At the r2SCAN level, interstitial O in a stack of amorphous Al2O3 between TiN(001) electrodes (2.1 Å inside the electrode from interface 1, 8.6×10¹³ per cm²) (remark: one site in one model; the defect moves or rebonds away from this site) shows a nearest-neighbour distance of the O atom (O–Ti) of 2.170 Å and a Bader effective charge of the O atom (negative = electrons gained) of -1.45 e.